Computed values

Crystal & Case & Theory & Remark & log10 of the uptake rate on oxidised Cu over that on SiO$_2$ at 250 °C \\
\hline
OH-terminated Cu$_2$O(100) (5.6 bridging groups per nm², a model for native Cu oxide) relative to OH-terminated amorphous SiO$_2$ (4.1 groups per nm²) & initial uptake of MoCl5 after the inhibitor bis(dimethylamino)dimethylsilane (100 Pa; a layer with a one-molecule gap in each cell wherever it stays), precursor at 10 Pa & transition-state theory on optB88-vdW//r²SCAN+rVV10 (no better than guessing on published processes) & r2SCAN+rVV10 missed its lab check on sticking probabilities; first steps on ideal surfaces, not a film's selectivity; one patch of a glass that a learned potential made; the slab has a lower form; this approach missed its lab check on selectivity; uptake on oxidised Cu may be too high & 4.1 \\